Within rev-vdW-DF2, NbTi2Zr2N5 (space group No. 12) (-3% biaxial strain in the (001) plane) is found to have a density of states within about 0.2 eV of the Fermi level of 0.380 states/eV per atom, an energy relative to the unstrained cell of 33.83 meV/atom and a mean in-plane stress, positive in tension of -17.38 GPa.
Within optB88-vdW, ordered Ge0.5Si2Sn0.5C2 (space group No. 156) (+2% biaxial strain in the (10-10) plane) is found to have a density of states within about 0.2 eV of the Fermi level of 0.133 states/eV per atom.
barium orthogermanate (space group No. 62) was studied in r2SCAN, where its formation energy equals -2.72 eV per atom.
Within LDA, CrPdOSe (space group Pm) (-1.5% uniaxial strain along [100]) is found to have a theoretical band gap of 0.00 eV.
Within HSE06, ordered Zr0.25Ti0.75O2 (space group No. 21) (+3% biaxial strain in the (010) plane) is found to have a theoretical band gap of 3.42 eV.
Within PBE, Fe5La4As8 (space group No. 38) is found to have a formation energy of -0.72 eV per atom.
Within r2SCAN+rVV10+SOC, InSbSeTe2 (space group R3m) is found to have a volume of 30.2 Å³ per atom.
ordered PbGe0.25Sn0.75 (space group No. 3) (-2% uniaxial strain along [001]) was studied in r2SCAN, where its longest distance from Pb to its first shell of neighbours equals 2.962 Å and its mean transverse strain equals 0.738 %.
Within PBE, ordered PdGe0.5Si0.5 (space group No. 26) is found to have a density of states within about 0.2 eV of the Fermi level of 0.276 states/eV per atom.
Sn4Cu2AuCo (space group No. 10) was studied in SCAN, where its density of states within about 0.2 eV of the Fermi level equals 0.443 states/eV per atom.
ordered Ge0.25Si0.75O2 (space group No. 12) was studied in HSE06@PBE, where its theoretical band gap equals 5.92 eV.
NbHfCN (space group No. 160) (+4.5% biaxial strain in the (0001) plane) was studied in PBEsol, where its lattice constant a equals 3.306 Å, its lattice constant c equals 15.06 Å, its density equals 10.39 g/cm³, its mean distance to the nearest neighbour equals 2.273 Å, its shortest distance from C to its first shell of neighbours equals 2.254 Å and its longest distance from C to its first shell of neighbours equals 2.291 Å.
ordered Ta0.25Nb0.75Co3 (space group No. 25) (-2.4% uniaxial strain along [010]) was studied in SevenNet-0 (machine-learned potential), where its volume equals 12.0 Å³ per atom.
Within MACE-MPA-0+D3(BJ) (machine-learned potential), YbBaPBr (space group No. 160) is found to have a volume of 31.0 Å³ per atom.
Within PBE, GaNiLa2Sb4 (space group No. 115) is found to have a volume of 25.6 Å³ per atom.
γ-titanium monohydride (space group No. 131) was studied in SevenNet-l3i5 (machine-learned potential), where its volume equals 10.0 Å³ per atom.